Computed values

PET-OMAD-S (machine-learned potential) predicts that SrCa3Au4 (P3m1) has a G_VRH of 9.33 GPa, an E_VRH of 25.50 GPa, an elastic stiffness constant C11 of 76.02 GPa, an elastic stiffness constant C12 of 59.52 GPa, an elastic stiffness constant C13 of 18.74 GPa and an elastic stiffness constant C33 of 23.11 GPa.
PET-OMAD-S (machine-learned potential) gives AuZn2Pb (P4/mmm) a G_VRH of 9.44 GPa, an E_VRH of 27.10 GPa, an elastic stiffness constant C11 of 89.13 GPa, an elastic stiffness constant C12 of 73.98 GPa, an elastic stiffness constant C13 of 59.67 GPa and an elastic stiffness constant C33 of 79.41 GPa.
GGA-PBEsol gives Ti4C2TeSe (P-6m2) a G_VRH of 116.2 GPa, an E_VRH of 282.1 GPa, an elastic stiffness constant C11 of 306.4 GPa, an elastic stiffness constant C12 of 91.69 GPa, an elastic stiffness constant C13 of 95.37 GPa and an elastic stiffness constant C33 of 302.0 GPa.
GGA-PBEsol gives Hf3Pt5 (Pbam) a G_VRH of 38.41 GPa, an E_VRH of 108.7 GPa, a ν (Hill average) of 0.415, a longitudinal sound speed in the polycrystalline material of 3.808 km/s, a shear sound speed (polycrystalline) of 1.449 km/s and a ΘD (elastic) of 189.8 K.
PET-MAD-S 1.6 (machine-learned potential) gives kesterite Cu2ZnSiS4 (I-4) a G_VRH of 32.95 GPa, an E_VRH of 86.91 GPa, an elastic stiffness constant C11 of 106.2 GPa, an elastic stiffness constant C12 of 65.69 GPa, an elastic stiffness constant C13 of 67.18 GPa and an elastic stiffness constant C33 of 106.7 GPa.
MACE-MPA-0 (machine-learned potential) predicts that Ag5Si (P-62m) has a G_VRH of 18.51 GPa, an E_VRH of 51.64 GPa, an elastic stiffness constant C11 of 101.3 GPa, an elastic stiffness constant C12 of 72.88 GPa, an elastic stiffness constant C13 of 65.53 GPa and an elastic stiffness constant C33 of 130.6 GPa.
PET-OMat-S (machine-learned potential) gives Mg4Ag2Au4InGa (P2/m) a G_VRH of 19.02 GPa, an E_VRH of 52.66 GPa, a ν (Hill average) of 0.384, a longitudinal sound speed in the polycrystalline material of 3.229 km/s, a shear sound speed (polycrystalline) of 1.402 km/s and a ΘD (elastic) of 178.6 K.
optB88-vdW predicts that half-Heusler LiInSi has a G_VRH of 39.16 GPa, an E_VRH of 92.20 GPa, an elastic stiffness constant C11 of 93.85 GPa, an elastic stiffness constant C12 of 24.50 GPa and an elastic stiffness constant C44 of 42.47 GPa.
GGA-PBEsol gives Sc2PtGa (P4/mmm) (remark: doubtful: differences from other cells or methods may come from unequal k-meshes, smearings or other settings) a G_VRH of 47.36 GPa, an E_VRH of 124.5 GPa, an elastic stiffness constant C11 of 154.2 GPa, an elastic stiffness constant C12 of 109.5 GPa, an elastic stiffness constant C13 of 84.53 GPa and an elastic stiffness constant C33 of 146.8 GPa.
EAM (force field) gives Cu4Ag2Al9 (P-1) a G_VRH of 36.02 GPa, an E_VRH of 97.38 GPa, a total-energy difference E − E(ordered C2) of -0.361 meV atom⁻¹, a ν (Hill average) of 0.352, a longitudinal sound speed in the polycrystalline material of 5.573 km/s and a shear sound speed (polycrystalline) of 2.664 km/s.
EAM (force field) gives MoNi3 (Pm-3n) a G_VRH of 26.74 GPa, an E_VRH of 75.74 GPa, an energy per atom referenced to the Pmmn structure of 124.7 meV atom⁻¹ and a ν (Hill average) of 0.416.
SevenNet-0 (machine-learned potential) gives Cd5Zn2Se7 (R3m) a G_VRH of 14.60 GPa, an E_VRH of 39.67 GPa, an elastic stiffness constant C11 of 69.15 GPa, an elastic stiffness constant C12 of 35.94 GPa, an elastic stiffness constant C13 of 33.25 GPa and an elastic stiffness constant C33 of 77.82 GPa.
BEEF-vdW gives Ba2HfO4 (I4/mmm) a G_VRH of 59.18 GPa, an E_VRH of 150.1 GPa, an elastic stiffness constant C11 of 218.7 GPa, an elastic stiffness constant C12 of 54.33 GPa and an elastic stiffness constant C13 of 62.24 GPa.
MACE-MPA-0+D3(BJ) (machine-learned potential) gives SrNiH6 (R-3m) a G_VRH of 24.07 GPa, an E_VRH of 61.56 GPa, an elastic stiffness constant C11 of 94.36 GPa, an elastic stiffness constant C12 of 31.87 GPa, an elastic stiffness constant C13 of 27.38 GPa and an elastic stiffness constant C33 of 63.53 GPa.
SevenNet-0 (machine-learned potential) gives K2SrZn2Se3S (P-1) a G_VRH of 9.88 GPa, an E_VRH of 25.97 GPa, a Γ-point frequency of the computational cell's topmost phonon branch of 285.5 cm-1, a total-energy difference E − E(ordered Cm) of -7.779 meV atom⁻¹, a ν (Hill average) of 0.315 and a longitudinal sound speed in the polycrystalline material of 3.160 km/s.
r²SCAN predicts that Zn3CdHg2S6 (P1) has a G_VRH of 23.73 GPa, an E_VRH of 63.75 GPa, a ν (Hill average) of 0.343, a longitudinal sound speed in the polycrystalline material of 4.229 km/s and a shear sound speed (polycrystalline) of 2.065 km/s.
GGA-PBEsol predicts that LaOsSbO6 (P312) has a G_VRH of 50.54 GPa, an E_VRH of 135.1 GPa, an elastic stiffness constant C11 of 239.8 GPa, an elastic stiffness constant C12 of 133.5 GPa, an elastic stiffness constant C13 of 99.57 GPa and an elastic stiffness constant C33 of 150.6 GPa.
PET-OMAD-S (machine-learned potential) gives Au2GeSe3 (Cc) a G_VRH of 13.17 GPa, an E_VRH of 34.47 GPa, a ν (Hill average) of 0.309, a longitudinal sound speed in the polycrystalline material of 2.406 km/s, a shear sound speed (polycrystalline) of 1.266 km/s and a ΘD (elastic) of 146.7 K.
PET-OMAD-S (machine-learned potential) predicts that Hf3Ta2N5 (C2/m) has a G_VRH of 127.1 GPa, an E_VRH of 328.1 GPa, a ν (Hill average) of 0.290, a longitudinal sound speed in the polycrystalline material of 5.422 km/s, a shear sound speed (polycrystalline) of 2.947 km/s and a ΘD (elastic) of 440.5 K.
MACE-MPA-0 (machine-learned potential) predicts that Sc3Te2S2 (C2/m) has a G_VRH of 33.08 GPa, an E_VRH of 81.34 GPa, a ν (Hill average) of 0.230, a longitudinal sound speed in the polycrystalline material of 4.585 km/s, a shear sound speed (polycrystalline) of 2.716 km/s and a ΘD (elastic) of 310.4 K.
PET-MAD-S 1.6 (machine-learned potential) gives Pb2Sn2SeS3 (I4/mmm) a G_VRH of 26.73 GPa, an E_VRH of 68.88 GPa, an elastic stiffness constant C11 of 127.5 GPa, an elastic stiffness constant C12 of 18.83 GPa, an elastic stiffness constant C13 of 17.35 GPa and an elastic stiffness constant C33 of 125.9 GPa.
r²SCAN gives CsHg2GaTe4 (I222) a G_VRH of 7.17 GPa, an E_VRH of 18.09 GPa, a ν (Hill average) of 0.262, a longitudinal sound speed in the polycrystalline material of 1.962 km/s and a shear sound speed (polycrystalline) of 1.114 km/s.
PET-OMat-S (machine-learned potential) predicts that Ru3CuAl4 (Pmmm) has a G_VRH of 100.9 GPa, an E_VRH of 253.6 GPa, a ν (Hill average) of 0.257, a longitudinal sound speed in the polycrystalline material of 6.492 km/s, a shear sound speed (polycrystalline) of 3.714 km/s and a ΘD (elastic) of 516.3 K.
MACE-MPA-0 (machine-learned potential) gives Co8Pt (I4/mmm) (using the Co8Ni cell parameters) a G_VRH of 136.8 GPa, an E_VRH of 357.0 GPa, an elastic stiffness constant C11 of 518.9 GPa, an elastic stiffness constant C12 of 159.5 GPa, an elastic stiffness constant C13 of 243.2 GPa and an elastic stiffness constant C33 of 421.3 GPa.